DFT results

According to r2SCAN+rVV10, Y2AgSb4 (space group P-4m2) has a B0 of 70 GPa. According to r2SCAN, Tl3AcOs2O9 (space group P-3m1) has a ΔHf of -1.43 eV/atom. According to r2SCAN, rhombohedral TiSb(PO₄)₃ (space group R3c) has an atomic volume of 13.6 A^3/atom. At the r2SCAN level, SrCaPd2Al4 (space group Amm2) shows a modulus of the calcium nuclear quadrupole coupling e²Qq/h of 2.91 MHz and a highest nuclear quadrupole resonance frequency of calcium of 0.577 MHz. According to r2SCAN+rVV10, Tl2Au2P2Se6 (space group C2/m) has a hydrostatic pressure coefficient of the energy gap of -67.1 meV/GPa, a calculated band-gap deformation potential dE_g/d ln V of 1.91 eV, a calculated dE_g^dir/d ln V of 0.82 eV and a bulk modulus B of 28.5 GPa. At the r2SCAN level, trigonal PaO₂F (space group P3m1) shows an average net Bader charge per Pa atom of 3.09 e, an average net Bader charge per O atom of -1.17 e and an average net Bader charge per F atom of -0.75 e. According to r2SCAN+U, triclinic Na₂MnU₂(C₂O₄)₆·4H₂O (space group P-1) has a net magnetic moment μ of 0.17 μB per atom. At the r2SCAN level, tetragonal Pd₁₄AlSn (space group P4/mmm) shows an occupation n_4d per Pd atom of 9.3, an occupied Pd 4d band center relative to the Fermi level of -2.59 eV, an occupation n_3p per Al atom of 1.9, an occupied Al 3p band center relative to the Fermi level of -3.90 eV, an occupation n_5s per Sn atom of 1.3 and an occupied Sn 5s band center relative to the Fermi level of -8.33 eV. According to r2SCAN+rVV10, monoclinic Sr₃Au₄As₂ (space group C2/m) has a small-sphere absorption in water over the 400–700 nm range of 16 μm²/μm³ and a small-sphere absorption in water over the 700–1350 nm range of 6.6 μm²/μm³. At the r2SCAN+U level, double perovskite Ba₂CoMoO₆ shows a calculated band-gap energy of 2.19 eV. According to r2SCAN, tetragonal CaCuZnGa₂ (space group I-4m2) has a ΔHf of -0.36 eV/atom. According to r2SCAN, tetragonal CaPdAuGe (space group P4/nmm) has a crystal density of 8.59 g/cm^3.